| Formula | System | Theory | Al–O(ligand) distance [angstrom] | Aluminum–hydroxide bond length [angstrom] | Distance from Al to the nearest coordinated water oxygen [angstrom] | Maximum Al–O(water) bond length [angstrom] |
|---|---|---|---|---|---|---|
| [Al(HCO₃)(OH)(H₂O)₄]⁺ cation in water | octahedral, singlet, ligand bound by 1 O, protonated at O; ligand, in any protonation state: carbonate | B3LYP-D4/C-PCM with no outer waters | 1.877 | 1.773 | 1.948 | 1.975 |